Calculated properties

r2SCAN+rVV10 predicts that the reaction Si-N + HF → Si-F + H-N of one molecule with one Si-N bond in amorphous Si4O5N2 (at one 1.84 Å bond picked for a low product, with the attacked Si bonded to 3 O and 1 N, and the leaving N to 3 Si at angles of 110° and 142° to the bond) (remark: barely checked against measurements; a learned potential made the glass; probably about 0.2 eV too low, to judge by coupled cluster on molecules) has a transition state energy E_TS (referenced to the free gas and pristine glass) of 0.18 eV and a reaction barrier measured from the molecule's most stable state beside the bond of 0.33 eV.
PBEsol ΔSCF on r2SCAN+rVV10 geometries predicts that an F atom (bonded to W, and to Hf of the surface) of intact adsorbed WF6 on OH-terminated amorphous HfO2 (6.7 OH nm⁻²) (surface coverage 0.84 nm⁻²) (remark: not checked against measurements; one small patch, and a learned potential made the glass; partly dissociated, with a bond stretched by over 18%; a bond of the surface opens) has a F 1s core-level shift with respect to W-bound F in gaseous WF6 of -4.03 eV.
r2SCAN+rVV10 gives a single C atom on a freestanding h-BN monolayer with one N vacancy (the relaxed defect's two sides differ, and one is called the upper, where it lands from below) a height above the sheet's mid-plane of -0.05 Å, a q_Bader(C) of -2.13 e, a magnetic moment in the PAW sphere of C of 0.31 μB, a shortest distance between the guest C and the B atoms of the sheet of 1.50 Å, a largest atomic shift in the 2D host lattice of 0.30 Å and a total magnetic moment μ_tot (spin contribution) of 1 μB.
r2SCAN ΔSCF on r2SCAN+rVV10 geometries predicts that an O atom (bonded to Ru) of intact adsorbed RuO4 on amorphous Si3N4 with NH2 and NH surface densities of 4.3 and 4.3 nm⁻², respectively (surface coverage 0.86 nm⁻²) (remark: its lab check passed, but had no case like this; one small patch, and a learned potential made the glass; the surface is metastable, as it has a lower form; a bond of the surface opens; less sure, as electrons probably drifted into a level that the hole pulls down; about the mean of a spin-split line) has an O 1s core ionization energy (relative to the vacuum level of the surface with no adsorbate, calibrated using one experimental peak) of 533.55 eV.
TASK on r2SCAN geometries gives a 3C-SiC crystal (F-43m) with 1.5×10²¹ phosphorus atoms per cubic centimeter incorporated on 3.12% of its carbon sites (periodic dopants in charge state q = 0, undoped lattice parameters from r2SCAN, w/o SOC) (remark: not checked against measurements) a zone-folding-corrected Fermi velocity ratio v_F(doped)/v_F(undoped band) of 1, an unfolded spectral weight at the Fermi wave vector k_F of 92 %, a site-projected band weight on P (Fermi surface) of 3.3 % and a site-projected band weight at the Fermi surface (replaced atom, before doping) of 0.9 %.
unimolecular rate theory on ωB97M(2)//PBE0-D3(BJ) gives gaseous cyclo[C(CCH)CHCHCHCHCH] (partial pressure 10 Pa in 100 Pa of N2) (remark: the same calculation in ωB97M-V missed its lab check on main-group rates; faster routes may be missing) a log₁₀ k_uni,tot (s⁻¹), upper bound for one-step decomposition at T = 100 °C of -49.3, a log₁₀ k_uni,tot (s⁻¹), upper bound for one-step decomposition at T = 200 °C of -35.2, a log₁₀ k_uni,tot (s⁻¹), upper bound for one-step decomposition at T = 300 °C of -26.0 and a log₁₀ k_uni,tot (s⁻¹), upper bound for one-step decomposition at T = 400 °C of -19.5.
r²SCAN predicts that the polar Pca2₁ phase of ZrO2 with 6.25 cat.% Lu and compensating vacancies on 1.56% of O sites (single-domain (111) epitaxial film at 0% in-plane biaxial strain, single Zr30Lu2O63 SQS, 1 ∥ long axis, 3 ∥ polarization defined relative to the fluorite phase) (remark: not checked against measurements) has an effective thin-film piezoelectric coefficient d33,f (substrate-clamped, along the surface normal) of -1.70 pm/V.
B3LYP-D4/C-PCM predicts that the breaking of the Ti-O bond in a cluster model of TiO2, TiF3-OTi(OH)3, on reaction with H3PO4 in the aqueous phase (3 additional explicit water molecules, 1 M etchant, pathway in which the metal first binds the incoming group) (remark: this method missed its lab check; the metal has fewer neighbors than in many solids, so may react far more easily than its film; the metal may hold too few waters; ωB97M-V's barriers on metals are below measured ones; forms with a further bridge, which can be much lower, were left out) has a Gibbs free energy at 25 °C of the upper point relative to the lower point (points taken from the ωB97M-V barrier) of 42.1 kJ mol⁻¹.
PBE0-D3(BJ)//ωB97X-D3(BJ) predicts that the gas-phase dissociative ionization e⁻ + CH2ClBr → CHClBr⁺ + H + 2 e⁻ has a thermochemical reaction threshold ΔE(0 K) of 12.13 eV.
ωB97M-V//ωB97X-D3(BJ) predicts that gaseous Se(iPr)⁺ (cation of: isopropylselenium) has a ground-state spin multiplicity (2S + 1) of 3.
LAK on r2SCAN geometries predicts that an O atom (bonded to 2 In and 1 Ga; 3.59 Å from the defect) at interstitial H (charge +1; as a hydroxyl; nearest metals In at 2.5 Å, In at 2.7 Å, Ga at 2.7 Å, Ga at 2.9 Å and In at 3.1 Å) in amorphous-phase InGaZnO4 (remark: such values missed their lab check; a learned potential made the glass) has a C_Q(¹⁷O) of 5.15 MHz.
PBE0-D3(BJ)//ωB97X-D3(BJ) predicts that gaseous OsMe⁻ (triplet, anion of: methylosmium) (remark: a ground state's spin is unsure) has an electronic energy of the quintet relative to the triplet of 0.17 eV.
rev-vdW-DF2 predicts that H2O* dissociation to OH* + H* on F/Mo(110) with 10.7 F atoms/nm² (A = 1.12 nm²) (remark: the layer has a lower arrangement that the search missed; the barrier may be too high, as the path starts above the reactants' lowest state) has a breaking O-H bond distance at the TS of 1.22 Å, a ν‡ (magnitude of the imaginary frequency, fixed slab) of 1334 cm-1, a transition-state net Bader charge of the adsorbate of -0.28 e and a ΔZPE‡ (forward) of -0.21 eV.
PBEsol + Boltzmann transport with a constant relaxation time gives Pt5Bi8I3 (C2/m) (relaxed using the r2SCAN functional, b the shortest axis and a the longest) (remark: the same calculation in r2SCAN missed its lab check on Hall coefficients for a constant mean free path; without dispersion, so weakly bound layers or chains may lie too far apart; so anisotropic that a polycrystal's value can lie far from the mean) an orientationally averaged weak-field ordinary Hall coefficient at 295 K of 9.19 ×10⁻¹⁰ m³/C.
HSE06-D3(BJ)//r2SCAN+rVV10 gives the etch step Cl(g) → Cl (on the site's own Si), with the surface's Si-Si and Si-Si (the named bond) parted (the first reaction of Cl• near the Si-Si back bond of (*Si)2SiCl2; once the site has reacted with 1 Cl2) on Si(111), with one Cl on each top Si atom (1.15 nm² cell) (remark: not checked against measurements; an adsorbed atom starts beneath the surface; includes the strain of a crowded layer; its electronic state is in doubt; without the halogen atom's spin-orbit coupling) a reaction energy ΔE_r from the isolated reactants to the product of -2.28 eV.
r2SCAN+rVV10 gives PhSH adsorbed on bare β-Mo2N(001) (associative (non-dissociative) adsorption at 0.69 nm⁻²) (remark: the surface is metastable, as it has a lower form; at best metastable, as a reacted form is lower in r2SCAN+rVV10) a shortest bond from adsorbate S to surface Mo of 2.64 Å, a shortest bond from adsorbate C to surface Mo of 2.19 Å, a maximum adsorption-induced C–C bond length change of 0.106 Å, a largest Δr(S–H) upon adsorption of 0.042 Å and a largest Δr(S–C) upon adsorption of 0.040 Å.